Calculated properties

MACE-MPA-0 (machine-learned potential) predicts that a neutral In vacancy defect (Vac_In) (next to 3 As and 1 Sb) in In2Al5As4Sb3 in Cm (relative to the pure elements, supercell of 42 atoms) has a defect formation enthalpy ΔHf of 0.45 eV.
HSE06 predicts that a neutral Y vacancy (site 2 of 5) in LaY14Zr in P4/mmm (32-atom cell) has a density of states N(E) averaged over approximately EF ± 0.4 eV of 1.378 states/eV per atom.
PBEsol predicts that orthorhombic CaVO3 has a density of states N(E) averaged over approximately EF ± 0.4 eV of 0.396 states/eV per atom.
r²SCAN gives the La2IrRhB2N2 (001) surface in P-4m2 (d_slab = 7.5 Å) a vacuum work function of 1.85 eV.
rVV10 gives a sheet of MnS2 in P-3m1 (2 layers) a mean NN distance of 2.353 Å, a thickness between the outermost atoms of 8.279 Å and an average spacing between neighboring layers of 5.611 Å.
PET-OMat-S (machine-learned potential) gives Ba2NiP in R3m a frequency of the lowest Γ-point optical mode (negative values denote imaginary frequencies) of 56.07 1/cm.
SOGGA predicts that a Ni dopant on a Pd site (Ni_Pd) in PdAu2Sn3 in R-3c (1/4 substitution) has a density of states N(E) averaged over approximately EF ± 0.4 eV of 0.379 states/eV per atom.
TM predicts that the Sc3BiTe2 (110) surface in I4/mmm (d_slab = 11.7 Å) (remark: doubtful: it includes the strain energy of another functional's geometry) has a specific surface energy of 0.44 J m⁻².
HSE06 gives a neutral O interstitial in Sn3BiTe4 in R-3m (32-atom cell) a density of states N(E) averaged over approximately EF ± 0.4 eV of 0.315 states/eV per atom.
r²SCAN predicts that the ordered Cd0.2Zn0.8O (100) surface in I-4 (d_slab = 11.0 Å) has an ionization potential (IP) of 6.05 eV.
HSE06 predicts that the Ir2Rh (001) surface in Immm (d_slab = 4.0 Å) (remark: doubtful: it includes the strain energy of another functional's geometry) has a specific surface energy of 3.30 J m⁻².
r²SCAN gives ZrCoGe in Pnma a V/N of 15.3 A^3/atom.